DFT results

| Formula | System | Method | Remark | Thermodynamic charge-state transition energy (+1/0) measured from the valence band top of amorphous In3GaZn2O8 [eV] |
|---|---|---|---|---|
| a-HfO2/a-In3GaZn2O8 interface with a nearby oxygen vacancy | layer: amorphous In3GaZn2O8, distance from interface 1: 2.5 Å, bonded atoms: 3 In + 1 Zn | TASK | one site in one model; a metastable level in HSE06; the glass itself may hold the carrier; the same calculation in HSE06 missed its lab check | 1.41 |